First-principles data

formula  space group  functional  result
C30H30Dy2N2O16  P-1  r²SCAN+rVV10  splitting of the top two valence bands 0.03 eV
LiScUSe4  Imma  r²SCAN+rVV10  convex hull distance ΔE_hull 34 meV atom⁻¹; cohesive energy (E_coh) 4.90 eV/atom; density ρ 5.46 g cm⁻³; heat of formation with spin-orbit effects included -1.666 eV/atom